Calculated properties

* Yb on InP(001): r²SCAN with HSE06 band edges (remark: this method failed a lab check: a barrier's change between two contacts on one III–V crystal; this method failed a lab check: a barrier's change between two nitrides or other such compounds on Si or Ge) n-type Schottky barrier 0.14 eV, p-type Schottky barrier 1.19 eV
* Ni2Ga3/AlN (0001): r²SCAN with HSE06 band edges (remark: this method failed its lab check) n-type Schottky barrier 2.44 eV, p-type Schottky barrier 3.17 eV
* Ti4P3 on AlGaN2(10-10): r²SCAN with HSE06 band edges (remark: this method failed its lab check) n-type Schottky barrier 1.67 eV, p-type Schottky barrier 2.51 eV
* Ti (10-11)–ZrNCl monolayer interface: r²SCAN+rVV10 with HSE06 band edges (remark: the sheet didn't stay whole; this method failed a lab check: a barrier's change between two contacts, against spectra) n-type Schottky barrier -0.326 eV, p-type Schottky barrier 3.207 eV
* VPd2/c-BN (001): r²SCAN with HSE06 band edges (remark: this method failed its lab check) n-type Schottky barrier 3.24 eV, p-type Schottky barrier 2.54 eV
* ScNiGa2 on CdZnTe2(110): r²SCAN with HSE06 band edges (remark: this method failed its lab check) n-type Schottky barrier 0.35 eV, p-type Schottky barrier 1.13 eV
* P4/mbm YB4(110) on R-3m CdCl2(0001): r²SCAN+rVV10 with HSE06 band edges (remark: this method failed a lab check: a barrier's change between two metals on one substrate) n-type Schottky barrier 0.26 eV, p-type Schottky barrier 4.60 eV
* film of face-centered cubic Au (110) on orthorhombic Sb2Se3 (100): r²SCAN+rVV10 with HSE06 band edges (remark: this method failed a lab check: a barrier's change between two metals on one substrate) n-type Schottky barrier 0.39 eV, p-type Schottky barrier 0.95 eV
* TiAl (101) bonded to Ca-terminated CaZrO3 (010) (orthorhombic perovskite type): r²SCAN+rVV10 with HSE06 band edges n-type Schottky barrier 0.92 eV
* a-AlPO4 on MoS2 monolayer: r²SCAN with hybrid band edges (remark: a learned potential made the glass; this method failed its lab check) conduction band offset (barrier for electrons) 3.181 eV, valence band offset (barrier for holes) 3.795 eV
* film of β-Mn-type Mo3Al2C (100) on chalcopyrite MgGeAs2 (110): r²SCAN+rVV10 with HSE06 band edges (remark: this method failed a lab check: a barrier's change between two metals on one substrate) n-type Schottky barrier 0.83 eV, p-type Schottky barrier 0.68 eV
* amorphous Er0.6Al0.4O1.5 on 4H-SiC: r²SCAN with hybrid band edges (remark: a learned potential made the glass; this method failed a lab check: barrier for electrons; 4f levels left out) conduction band offset (barrier for electrons) 0.554 eV
* LaC2/4H-SiC (0001): r²SCAN with HSE06 band edges (remark: this method failed its lab check) n-type Schottky barrier 1.19 eV, p-type Schottky barrier 1.95 eV
* P6422 TaSi2(0001) on P4/nmm AgLaOS(102): r²SCAN+rVV10 with HSE06 band edges (remark: this method failed a lab check: a barrier's change between two metals on one substrate) n-type Schottky barrier 0.72 eV, p-type Schottky barrier 1.67 eV
* a-La2Si2O7 on Si: r²SCAN with hybrid band edges (remark: a learned potential made the glass; this method failed its lab check) conduction band offset (barrier for electrons) 2.336 eV, valence band offset (barrier for holes) 3.301 eV
* ZrGa2/InGaAs2 (110): r²SCAN with HSE06 band edges (remark: this method failed its lab check) n-type Schottky barrier -0.20 eV, p-type Schottky barrier 0.72 eV